Simulation summary

Crystal; System; Functional; Remark; Water coverage [H2O per nm²]
the (110) surface of α-PbO2-type (Pbcn) TiO2; with water at a chemical potential of -1.0 eV from a free molecule's energy at 0 K, lowest termination found; r2SCAN+rVV10; not checked against measurements; 5.7
(110) surface of rock salt (Fm-3m) AlN; Δμ_w = -1.0 eV relative to an isolated H2O molecule at 0 K, most stable of the terminations sampled; r2SCAN+rVV10; not checked against measurements; 10.9